We ran LDA+U on V2TaNbO8 in Immm (ferromagnetic order) and found that its total magnetic moment per atom is 0.33 μB per atom.

When LiBa2LaTi4O12 in I4/mmm is calculated with LDA, the formation energy is -3.48 eV per atom.